Computed values

monoclinic HfO2, (V_O + H_i) complex, charge +1, at a 3-fold site of O, C1 symmetry, local vibrational mode: the highest of 2 | RPBE at r²SCAN's lattice (remark: the H fills the vacancy) | vibrational frequency in the harmonic approximation 1371 cm⁻¹
(0001) surface of β-Si3N4 bearing 6.0 NH2 and 6.0 NH per square nanometer, band of the C-H stretch of CH3 bonded to N (the 2nd highest in wavenumber of 3 such; one mode per cell) at the reacting site after the step N-H* + HfCp(NMe2)3 → N-Hf(C5H5)(NMe2)2* + HNMe2, 1.5 nm² surface cell | r²SCAN+rVV10 (remark: such values missed their lab check in r2SCAN+rVV10; the product may have lower forms) | vibrational frequency in the harmonic approximation 3091 cm⁻¹ | Morse estimate of the anharmonic vibrational wave number 2951 cm⁻¹ | harmonic frequency with H replaced by D 2284 cm⁻¹
gaseous Ni(N2), name: (dinitrogen)nickel | ωB97X-D3(BJ) | harmonic vibrational frequency of mode 1 of 4 (ascending order) 297 cm⁻¹ | harmonic vibrational frequency of mode 2 of 4 (ascending order) 299 cm⁻¹ | harmonic vibrational frequency of mode 3 of 4 (ascending order) 525 cm⁻¹ | harmonic vibrational frequency of mode 4 of 4 (ascending order) 2354 cm⁻¹
clean Si(001)-(2×1) surface, band of the Si-Si stretch of SiH2 bonded to two Si (mixed with the motion of the slab's own bonds; the lower in wavenumber of 2 such; one mode per cell) at the reacting site after the step SiH2(g) → SiH2* (at the two atoms of one dimer (bare Si and bare Si)), 2.4 nm² surface cell | DFT-PBEsol (remark: the product may have lower forms; less sure, as it couples to atoms that were held) | vibrational frequency in the harmonic approximation 412 cm⁻¹
gaseous CaCl2, name: calcium dichloride | ωB97X-D3(BJ) | harmonic vibrational frequency of mode 1 of 4 (ascending order) 24 cm⁻¹ | harmonic vibrational frequency of mode 2 of 4 (ascending order) 34 cm⁻¹ | harmonic vibrational frequency of mode 3 of 4 (ascending order) 290 cm⁻¹ | harmonic vibrational frequency of mode 4 of 4 (ascending order) 440 cm⁻¹
monoclinic ZrO2 [P21/c], N on O's site, charge +4, at a 3-fold site of O, C1 symmetry, local vibrational mode: the 2nd highest of 2, an asymmetric O-N-O stretch | HSE06 at r²SCAN's lattice (remark: its lab check passed, but had no case like this) | vibrational frequency in the harmonic approximation 1031 cm⁻¹
amorphous SiO2 with 4.1 OH per nm², gain peak (mostly the symmetric C-H stretch of CH3 bonded to Si) in the infrared difference spectrum (after less before, reacting groups only, field normal to the surface, 20 cm-1 line width) of the step O-H* + SiMe3(OEt) → O-SiMe3* + EtOH, 1.5 nm² cell | r²SCAN+rVV10 (remark: such values missed their lab check in r2SCAN+rVV10; one small patch, and a learned potential made the glass; the product may have lower forms) | vibrational frequency in the harmonic approximation 3015 cm⁻¹
cubic Y2O3 [Ia-3, no. 206], (Ge_Y + N_O) complex, charge 0, C1 symmetry, local vibrational mode: the only one found about its light atoms, mainly a stretch of Ge-N | RPBE at r²SCAN's lattice (remark: its lab check passed, but had no case like this; the defect has a further local mode, which wasn't calculated) | vibrational frequency in the harmonic approximation 686 cm⁻¹
(10-10) surface of AlN with one NH2 group bonded to each outermost aluminum and one hydrogen atom to each outermost nitrogen, band of the N-H stretch of hydrogen-bonded NH bonded to Al and Hf (one mode per cell) at the reacting site after the step N-H* + HfCl4 → N-HfCl3* + HCl, 0.9 nm² surface cell | rev-vdW-DF2 (remark: the product may have lower forms) | vibrational frequency in the harmonic approximation 3059 cm⁻¹
hydroxyl-terminated α-Al2O3(0001) (15.3 μ-OH/nm²), band of the C-H stretch of CH bonded to two C (the higher in wavenumber of 2 such; one mode per cell) at the reacting site after the step O-H* + Hf(MeCp)2Me(OMe) → O-Hf(MeCp)2(OMe)* + CH4, 1.4 nm² surface cell | DFT-PBEsol (remark: such values missed their lab check in r2SCAN+rVV10; the product may have lower forms) | vibrational frequency in the harmonic approximation 3125 cm⁻¹
zinc-blende SiGe, (B_Si + V_Si) complex, an ordered alloy, charge -1, Cs symmetry, local vibrational mode: the 3rd highest of 3, mainly a stretch of Ge-B | PBEsol at r²SCAN's lattice (remark: another spin is lower in r2SCAN) | harmonic frequency calculated in the 64-atom host supercell with one k-point 495 cm⁻¹
Ga1 N1, (F_i + H_i) complex, charge 0, Cs symmetry, local vibrational mode: the 7th highest of 8, in a phonon gap | DFT-r2SCAN (remark: its lab check passed, but had no case like this) | vibrational frequency in the harmonic approximation 478 cm⁻¹ | harmonic LVM frequency ω after D-for-H substitution at the defect 466 cm⁻¹ | harmonic vibrational frequency with one ¹⁴N atom 1.01 Å from the defect's H replaced by ¹⁵N 469 cm⁻¹
otherwise hydrogen-covered germanium (110) face, band of the Ge-H stretch of GeH bonded to two Ge (one mode per cell) at the reacting site after the step GeH3* → GeH* + H2(g) (at two bonded surface atoms (Ge-GeH3 and Ge-H)), 1.4 nm² surface cell | rev-vdW-DF2 (remark: the product may have lower forms) | vibrational frequency in the harmonic approximation 1812 cm⁻¹
4H-SiC, (P_Si + H_i) complex, 4H polytype, charge 0, Cs symmetry, local vibrational mode: the 2nd highest of 5 | HSE06 at r²SCAN's lattice | vibrational frequency in the harmonic approximation 1508 cm⁻¹
gaseous SiH2I, name: iodosilyl radical | ωB97X-D3(BJ) | harmonic vibrational frequency of mode 1 of 6 (ascending order) 389 cm⁻¹ | harmonic vibrational frequency of mode 2 of 6 (ascending order) 599 cm⁻¹ | harmonic vibrational frequency of mode 3 of 6 (ascending order) 676 cm⁻¹ | harmonic vibrational frequency of mode 4 of 6 (ascending order) 923 cm⁻¹ | harmonic vibrational frequency of mode 5 of 6 (ascending order) 2219 cm⁻¹ | harmonic vibrational frequency of mode 6 of 6 (ascending order) 2248 cm⁻¹
wurtzite ZnO [P63mc], interstitial H, charge +1, C3v symmetry, local vibrational mode: the 2nd highest of 3, a bend or wag of H across its bond to O, 2-fold degenerate | DFT-r2SCAN | vibrational frequency in the harmonic approximation 626 cm⁻¹ | harmonic mode frequency computed with fewer finite displacements for comparison across exchange-correlation functionals 629 cm⁻¹
cubic diamond (C), (C_i + H_i) complex, charge -1, Cs symmetry, local vibrational mode: the 7th highest of 7 found about its light atoms, mostly of atoms other than the defect's H and C | DFT-r2SCAN | vibrational frequency in the harmonic approximation 1395 cm⁻¹
monoclinic Ga1 In1 O4 Zn1 [P2/m, no. 10], (Zn_Ga + H_i) complex, Ga and Zn ordered in rows, charge 0, Cs symmetry, local vibrational mode: the 2nd highest of 3, a bend or wag of H across its bond to O | DFT-r2SCAN | vibrational frequency in the harmonic approximation 872 cm⁻¹
gaseous SiOBr2⁺, doublet, cation of: dibromooxosilicon | ωB97X-D3(BJ) | harmonic vibrational frequency of mode 1 of 6 (ascending order) 124 cm⁻¹ | harmonic vibrational frequency of mode 2 of 6 (ascending order) 161 cm⁻¹ | harmonic vibrational frequency of mode 3 of 6 (ascending order) 234 cm⁻¹ | harmonic vibrational frequency of mode 4 of 6 (ascending order) 372 cm⁻¹ | harmonic vibrational frequency of mode 5 of 6 (ascending order) 656 cm⁻¹ | harmonic vibrational frequency of mode 6 of 6 (ascending order) 980 cm⁻¹
bixbyite In2O3 [Ia-3, no. 206], (C_O + N_O) complex, charge +3, C1 symmetry, local vibrational mode: the 6th highest of 7 | DFT-r2SCAN (remark: its lab check passed, but had no case like this) | vibrational frequency in the harmonic approximation 703 cm⁻¹ | harmonic vibrational frequency with the defect's ¹⁴N replaced by ¹⁵N 697 cm⁻¹ | harmonic frequency with ¹³C substituted for ¹²C at the defect C atom 700 cm⁻¹